Computed values

DFT-PBEsol run on intermetallic BaZnInGa2 in Imm2, No. 44 finished: electrical resistivity at 300 K = 19.1 uOhm cm
DFT-PBEsol run on MnIn2S2Se2 in P1, No. 1, lattice fixed to that of MnGa2S2Se2 finished: lowest optical-branch frequency at the BZ center (negative for an imaginary mode) = 65.26 cm^-1